First-principles data

[DFT (r2SCAN)] TaNiCo2 [#123]: D(E) averaged from about 0.2 eV below to about 0.2 eV above E_F = 0.294 states/eV per atom, Fermi velocity averaged over the Fermi surface = 3.513 10⁵ m/s, spin polarisation near the Fermi level = -85.47 %, largest on-site spin moment = 0.617 μ_B
[mBEEF] HfPdNi2Si4 [Pm], -2.4% uniaxial strain along [001]: D(E) averaged from about 0.2 eV below to about 0.2 eV above E_F = 0.377 states/eV per atom